Crystal, Symmetry, System, Functional, Remark, Computed bandgap [eV]
BeZn2STe2, P63mc, "(10-10) surface, 6.9 Å film", hybrid DFT (HSE06), -, 2.4
TiRh2, -, "(010)-oriented film, approximately 12 Å thick", HSE03, -, 0.0
La3N2S, "P-3m1, No. 164", -, r2SCAN+SOC, -, 0.0
YCu2Si2, -, "(100)-oriented film, t ≈ 8 Å, outermost Cu atoms replaced with Ag", hybrid DFT (HSE06), -, 0.0
SrPbZnReO6, I-4, -, DFT (PBEsol), -, 0.0
HgZn2STe2, "Cm, No. 8", -, hybrid DFT (HSE06), -, 0.3
V2MoS6, "C2/m, No. 12", "ultrathin sheet, thickness 1 layer", mBEEF, -, 0.0
Ta5Rh4Pd, "P4/mmm, No. 123", -, vdW-DF3-opt2, -, 0.0
NiFe3Co3, Fmm2, -, PBEsol+DMFT, -, 0.0
Y2ScIrGa3SnGe, "Pm, No. 6", -, DFT-LDA, -, 0.0
MnNi4Si4Ge2, "C2, No. 5", -, WC, -, 0.0
Cu2GeO3, "Cc, No. 9", "(010) surface, d_slab = 15.9 Å", HISS, "doubtful: the cells may differ in a second way, such as a distortion that only some of them made, so their differences needn't come from the stated change", 2.2